First-principles data

At the GFN1-xTB (tight binding) level, ordered PbSe0.5Te0.5 (P4mm, no. 99) (uniaxial strain ∥ [001]: -1%) shows a strain-induced change in total energy of 0.556 meV atom⁻¹ and a σ (uniaxial, tension positive) of -0.666 GPa. According to DFT-PBE, CdZn2S3 (I-4m2) (+1% biaxial strain in the (001) plane) has a strain-induced change in total energy of 0.970 meV atom⁻¹ and an average in-plane normal stress (+ tensile, − compressive) of 0.709 GPa. According to PET-OMat-S+D3(BJ) (machine-learned potential), In3GaSe3S (P3m1, no. 156) (biaxially strained by +2.4% in the (0001) plane) has a strain-induced change in total energy of 7.979 meV atom⁻¹ and an average in-plane normal stress (+ tensile, − compressive) of 1.838 GPa. According to MACE-MPA-0+D3(BJ) (machine-learned potential), Cs2NaAuCl6 (I4/mmm, no. 139) ((110)-plane biaxial strain: +2.4%, cell clamped out of plane) has a strain-induced change in total energy of 4.354 meV atom⁻¹ and an average in-plane normal stress (+ tensile, − compressive) of 0.859 GPa. According to DFT-PBEsol, Co3Pt2Ni3 (P-4m2, no. 115) (biaxially strained by -2% in the (001) plane) (remark: doubtful) has a strain-induced change in total energy of 9.265 meV atom⁻¹. At the DFT-PBEsol level, Hf2ZrTiO8 (C222, no. 21) (biaxially strained by +2.4% in the (001) plane) shows a strain-induced change in total energy of 8.519 meV atom⁻¹ and an average in-plane normal stress (+ tensile, − compressive) of 4.368 GPa. At the DFT-PBEsol level, NaZnAs (P4/nmm, no. 129) (biaxially strained by +1.5% in the (001) plane) shows a strain-induced change in total energy of 2.325 meV atom⁻¹ and an average in-plane normal stress (+ tensile, − compressive) of 1.402 GPa. At the DFT-PBEsol level, a freestanding sheet of HfNbSeSTe2 (in-plane uniaxial ε = +1.2%, ⊥ shortest lattice translation) shows a strain-induced change in total energy of 0.986 meV atom⁻¹ and an in-plane uniaxial stress (+ tensile, − compressive) of 0.682 N/m. According to GFN1-xTB (tight binding), rutile titanium dioxide (P4_2/mnm, no. 136) (biaxially strained by -1.5% in the (100) plane) has a strain-induced change in total energy of 3.298 meV atom⁻¹ and an average in-plane normal stress (+ tensile, − compressive) of -3.776 GPa. At the DFT-PBEsol level, cubic strontium titanate (Pm-3m, no. 221) (biaxially strained by -0.8% in the (001) plane) shows a strain-induced change in total energy of 2.008 meV atom⁻¹ and an average in-plane normal stress (+ tensile, − compressive) of -3.268 GPa. According to rigid-ion Morse (force field), Ba2TiSnO6 (Pmm2, no. 25) (uniaxial strain ∥ [001]: +0.8%) (remark: doubtful) has a strain-induced change in total energy of 0.463 meV atom⁻¹ and a σ (uniaxial, tension positive) of 1.370 GPa. According to CHGNet 0.3.0 (machine-learned potential), IrCu2 (I4/mmm) (-1% biaxial strain in the (110) plane) has a strain-induced change in total energy of 1.248 meV atom⁻¹ and an average in-plane normal stress (+ tensile, − compressive) of -1.579 GPa. At the DFT (LDA) level, ScAlN2 (C2/m) (-1.6% biaxial strain in the (010) plane) shows a strain-induced change in total energy of 8.768 meV atom⁻¹ and an average in-plane normal stress (+ tensile, − compressive) of -9.388 GPa. At the MACE-MPA-0+D3(BJ) (machine-learned potential) level, HfZrGe2O8 (I-4, no. 82) (biaxially strained by -1% in the (001) plane) shows a strain-induced change in total energy of 2.833 meV atom⁻¹ and an average in-plane normal stress (+ tensile, − compressive) of -4.358 GPa. At the PET-MAD-S 1.6+D3(BJ) (machine-learned potential) level, Sr2ZrTiO6 (I4/m) (-0.75% uniaxial strain along [110]) shows a strain-induced change in total energy of 0.613 meV atom⁻¹ and a σ (uniaxial, tension positive) of -2.032 GPa. According to DFT-PBEsol, In3GaN4 (Cm) (-1.2% biaxial strain in the (100) plane) has a strain-induced change in total energy of 3.793 meV atom⁻¹ and an average in-plane normal stress (+ tensile, − compressive) of -3.423 GPa. At the PET-MAD-S 1.6+D3(BJ) (machine-learned potential) level, WMoS3Se (P3m1, no. 156) (biaxially strained by +1% in the (0001) plane) shows a strain-induced change in total energy of 3.231 meV atom⁻¹ and an average in-plane normal stress (+ tensile, − compressive) of 2.774 GPa. At the SevenNet-0+D3(BJ) (machine-learned potential) level, Ga4Se3S (P3m1) (-2% biaxial strain in the (0001) plane) shows a strain-induced change in total energy of 6.115 meV atom⁻¹ and an average in-plane normal stress (+ tensile, − compressive) of -2.156 GPa. According to PBE+D3(BJ), a freestanding sheet of antimony telluride (isotropic in-plane strain of +1.5%) has a strain-induced change in total energy of 3.040 meV atom⁻¹ and an avg. in-plane σ2D (tension > 0) of 1.130 N/m. According to DFT-PBE, indium antimonide ((111)-plane biaxial strain: +2%, cell clamped out of plane) has a strain-induced change in total energy of 7.732 meV atom⁻¹ and an average in-plane normal stress (+ tensile, − compressive) of 1.628 GPa. According to rigid-ion Morse (force field), sillimanite (Al2SiO5) ([001] axis strained by +2%, remaining dimensions unchanged) has a strain-induced change in total energy of 3.753 meV atom⁻¹ and a σ (uniaxial, tension positive) of 5.936 GPa. According to PBEsol+U, Sr2HfTiO6 (I4/m, no. 87) (biaxially strained by +3% in the (110) plane) has a strain-induced change in total energy of 25.94 meV atom⁻¹ and an average in-plane normal stress (+ tensile, − compressive) of 10.22 GPa. According to PET-MAD-S 1.6 (machine-learned potential), rhombohedral perovskite mercury titanate (R-3c, no. 167) ([1-100] axis strained by +2%, remaining dimensions unchanged) has a strain-induced change in total energy of 4.531 meV atom⁻¹ and a σ (uniaxial, tension positive) of 6.205 GPa. According to DFT (LDA), ordered Cd0.5Zn0.5O (P-4m2, no. 115) (+3% [110]/[001] shear strain) has a strain-induced change in total energy of 1.366 meV atom⁻¹ and a shear stress of 1.117 GPa. According to DFT-PBEsol, ordered Sn0.3125Ge0.6875 (Pm, no. 6) (biaxially strained by -0.8% in the (001) plane) has a strain-induced change in total energy of 1.529 meV atom⁻¹ and an average in-plane normal stress (+ tensile, − compressive) of -1.015 GPa. At the MACE-MPA-0+D3(BJ) (machine-learned potential) level, Ga3Al2PAs4 (R3m, no. 160) (uniaxial strain ∥ [0001]: -1%) shows a strain-induced change in total energy of 0.872 meV atom⁻¹ and a σ (uniaxial, tension positive) of -1.254 GPa. According to DFT-PBE, InGa2AlO6 (R3) (-0.5% biaxial strain in the (0001) plane) has a strain-induced change in total energy of 0.807 meV atom⁻¹ and an average in-plane normal stress (+ tensile, − compressive) of -2.157 GPa. According to DFT-PBEsol, NiCu3Al4 (Pmmm, no. 47) (uniaxial strain ∥ [100]: +2.4%) (remark: doubtful) has a strain-induced change in total energy of 1.834 meV atom⁻¹. At the PET-OMAD-S (machine-learned potential) level, In5N2P2As (I-4m2, no. 119) ((001)-plane biaxial strain: +2%, cell clamped out of plane) shows a strain-induced change in total energy of 9.285 meV atom⁻¹ and an average in-plane normal stress (+ tensile, − compressive) of 3.301 GPa. According to SevenNet-0 (machine-learned potential), Hf8C5 (R-3m, no. 166) (biaxially strained by -2% in the (0001) plane) has a strain-induced change in total energy of 12.14 meV atom⁻¹ and an average in-plane normal stress (+ tensile, − compressive) of -6.504 GPa. According to PET-MAD-S 1.6 (machine-learned potential), LiAc4HgGe2 (R-3m, no. 166) ([0001] axis strained by +3%, remaining dimensions unchanged) has a strain-induced change in total energy of 5.286 meV atom⁻¹ and a σ (uniaxial, tension positive) of 1.664 GPa. At the CHGNet 0.3.0 (machine-learned potential) level, rhombohedral lanthanum ferrite ((0001)-plane biaxial strain: -4.5%, cell clamped out of plane) shows a strain-induced change in total energy of 63.73 meV atom⁻¹ and an average in-plane normal stress (+ tensile, − compressive) of -21.73 GPa.